First-principles data

gallium phosphide, Al hopping between interstitial positions, q=+3 by DFT (r2SCAN) → energy barrier for three-dimensional migration 1.18 eV
anticotunnite magnesium silicide(100) surface, outermost layer Mg, subsurface Mg and 2 Si by DFT (r2SCAN) → isotropic part of the surface stress tensor (positive for tension) 0.4 N/m
Ag2In2Te3S (C2), interstitial H, in the growth that favours it most by r2SCAN+rVV10 with HSE06 band edges (remark: further charges may be stable) → formation energy with the Fermi level at midgap 1.33 eV
BaSr2Ga4 (Immm), (013) surface, ending in half a plane of Ba over Ga by DFT (r2SCAN) → isotropic part of the surface stress tensor (positive for tension) 0.0 N/m
ZnMo2O4 (Fd-3m), (100) surface, ending in Zn over Mo2O4, from the bulk band edges by r2SCAN+U → ionization potential 5.06 eV
monoclinic GeSiS3(100) surface (P21/c, #14), outermost layer S, subsurface Si, from the bulk band edges by hybrid DFT (HSE06) → ionization potential 6.36 eV
Al2WO6 (P42/mnm), (001) surface, ending in AlO2 over WO2, from the bulk band edges by DFT (r2SCAN) → ionization potential 5.63 eV
monoclinic copper manganese bromide (CuMn3Br8) (C2/m, #12) by r2SCAN+U+rVV10 → exfoliation energy 13.2 meV/Å^2, exfoliation energy 56 meV/atom, monolayer E_vac − E_VBM 6.73 eV, monolayer electron affinity 6.40 eV
monoclinic Cu2MoO4(SeO3) (P21/c, #14) by r2SCAN+rVV10 → magnetization M 0.00 Bohr magnetons per atom
weberite-type calcium pyroantimonate, La_Ca, 4c position, (x, y, z) = (0.25, 0.25, 0.25), growth chemical potentials minimizing the defect's E_form by r2SCAN with HSE06 band edges → formation energy with the Fermi level at midgap -1.27 eV
Ti5N2 (C2/c), (301) surface, ending in Ti0.5N0.5 (out of Ti3N2) over half a plane of Ti, half a plane of Ti, Ti2.5N1.5 (out of Ti3N2) and Ti by DFT (r2SCAN) → surface energy 2.66 J/m^2
trigonal palladium thiophosphate (P-3m1, #164), N_S, Wyckoff site 6i, x = 0.18, y = 0.82, z = 0.19 by r2SCAN+rVV10 with HSE06 band edges → ε(+/0) − E_v 0.28 eV, donor ionization energy (+/0) 2.31 eV, acceptor ionization energy (0/−) 1.17 eV, E_c − ε(0/−) 1.43 eV
Mg6SnO8 (Fm-3m), O vacancy, site 24e at 0.24 0 0 by r2SCAN with HSE06 band edges (remark: further charges may be stable; The perfect crystal gains by a distortion that a defect or a carrier set off in another calculation, so it is probably unstable at 0 K, and these numbers are for the undistorted form) → zero-phonon line for hole capture in charge state 0 2.84 eV, lattice reorganization energy λ (h⁺ capture, initial q = 0) 1.17 eV, mean phonon energy ħω for hole capture at q = 0 58 meV, lower-bound estimate of the Huang–Rhys parameter S for hole trapping in charge state 0 20.2, classical hole capture barrier (q = 0) 0.59 eV, PL peak position for radiative hole capture by the 0 charge state 1.67 eV
RbOH·H2O (Cmc21), Rb vacancy, in the growth that favours it most by r2SCAN with HSE06 band edges (remark: further charges may be stable) → formation energy (charge 0, Fermi level at VBM) 1.51 eV, formation energy (charge -1, Fermi level at VBM) 3.83 eV
cubic intermetallic TaV4W(100) surface (F-43m, #216), outermost layer a half-occupied layer of Ta, subsurface 2 V by DFT (r2SCAN) → E_vac − E_F 3.92 eV
quartz (silica) (P3221, #154), Al_Si–F_O complex by PBE0 → ε(+/0) − E_v 0.46 eV, ε(0/2−) − E_v 7.12 eV
Co0.5Mg0.5F2 (P42/mnm, #136), random solid solution by r2SCAN+U → mixing energy 3.1 meV/atom, mixing enthalpy interaction parameter 0.037 eV per shared site, net spin magnetization 0.00 Bohr magnetons per atom, mass density 3.90 g/cm³, excess volume relative to Vegard's law 0.2 %
HoSe2 (P4/nmm), (100) surface, ending in half a plane of HoSe2 over HoSe2 by DFT (r2SCAN) → outward relaxation of surface Ho atoms relative to the slab center -0.45 Å
monoclinic HZO (Pc, #7), La_Zr–Ta_Hf complex, alloy with ordered site occupancy by PBE0 (remark: some electrons of La_Zr–Ta_Hf(-4) may be the host's own; some electrons of Ta_Hf(-3) may be the host's own) → association energy ((La_Zr–Ta_Hf)^4- formed from La_Zr^- + Ta_Hf^3-, energy released on pairing) 0.11 eV
Sb2Se2S (R-3m), (0001) surface, ending in Se over Sb, from the bulk band edges by r2SCAN+rVV10 → ionization potential 5.07 eV
tetragonal intermetallic Ca11Bi10(001) surface (I4/mmm, #139), outermost layer 4 Bi, subsurface Ca and 4 Ca by r2SCAN+rVV10 → E_vac − E_F 3.66 eV
monoclinic lanthanum yttrium sulfide (LaY3S6) (P21/m, #11), (100) surface, outermost layer S, subsurface Y and S, from the bulk band edges by hybrid DFT (HSE06) → EA 3.79 eV
diamond cubic Si (Fd-3m), S on Si's site next to Sb on Si's site by hybrid DFT (HSE06) → ε(+/0) − E_v 1.06 eV, donor ionization energy (+/0) 0.09 eV
cubic intermetallic TiNiCuIn(100) surface (F-43m, #216), outermost layer a half-occupied layer of NiCu, subsurface TiIn by DFT (r2SCAN) → isotropic part of the surface stress tensor (positive for tension) 1.9 N/m